L10 NbIr | DFT (PBE) | (ρλ)_ab 5.781 10⁻¹⁶ Ω m² | ρλ along the c-axis 6.293 10⁻¹⁶ Ω m²